Computed values

According to HISS, a regular O atom near the interface of amorphous HfO2 on amorphous InGaZnO4 (5.6 Å into the amorphous HfO2 from interface 2, total charge +1, reaction: among the atoms of O-H, a step that breaks O-H and forms Zn-O, Hf-O, Hf-H and O-H) (remark: one path at one site in one model; a more direct path may be much lower; not checked against measurements) has a forward activation energy of 1.27 eV and a reverse activation energy of 1.68 eV.
At the r2SCAN+rVV10 level, V_O near the a-Al2O3/a-In3GaZn2O8 interface (5.1 Å into the amorphous Al2O3 from interface 2, total charge 0, reaction: the O vacancy + H2 → 2 H on its cations) (remark: one path at one site in one model; not checked against measurements) shows a forward activation energy of 0.92 eV, a reverse activation energy of 1.57 eV and a reaction energy, ΔE of -0.64 eV.